Calculated properties

r2SCAN predicts that LaVO2N [P212121] has a magnetic moment per atom of 0.0 Bohr magnetons per atom. r2SCAN gives ilmenite-type lithium metaarsenate a magnetic moment per atom of 0.0 Bohr magnetons per atom. r2SCAN predicts that CsK2Bi [Fm-3m] has a magnetic moment per atom of 0.0 Bohr magnetons per atom. r2SCAN+rVV10 predicts that Mn2PtTe3I2 [P63/mmc] has a magnetic moment per atom of 0.0 Bohr magnetons per atom. PBEsol+DMFT at 600 K with a fixed double counting, paramagnetic gives ferrous iodide (FeI₂) [C2/m, no. 12] (double counting: fixed, kelvin: 600) a maximum single-axis long-lived local moment of the paramagnetic phase from DMFT of 3.5 Bohr magnetons and a max. local √⟨m_z²⟩ (DMFT) of 3.57 Bohr magnetons. r2SCAN+U gives manganese trifluoride (MnF₃) [I4₁22, no. 98] a max. atomic moment of 3.27 Bohr magnetons, a saturation magnetic polarisation Js of 0.00 T and an energy of the lowest non-ferromagnetic order relative to the ferromagnetic state of -7 meV per magnetic atom. Measurements on MnF3 (monoclinic, C2/c) find an ordered moment of 4 μB (for Mn, 4.2 K). HSE06 gives half-Heusler ScPtBi a calculated energy band gap of 0.0 eV. diffusion Monte Carlo on cohesion (with LDA's fixed nodes) predicts that Te₂S [C2, no. 5] has an atomisation energy per atom calculated with diffusion QMC of 2.43 eV atom⁻¹. DD-r2SCANH with spin-orbit coupling predicts that barium sulphate (BaSO₄) [I4₁/amd, no. 141] has a DD-r²SCANH direct–fundamental gap difference Eg,dir − Eg of 0.00 eV. r2SCAN gives Dy₂SiTe [I4₁/amd, no. 141] (remark: 4f moments left out) a magnetic moment per atom of 0.0 Bohr magnetons per atom. r2SCAN+U gives manganese(II) carbonate (MnCO₃) [R32, no. 155] a magnetic moment per atom of 0.0 Bohr magnetons per atom. PBE predicts that GdBN₂ [R3̄m, no. 166] has a B0 of 114 GPa.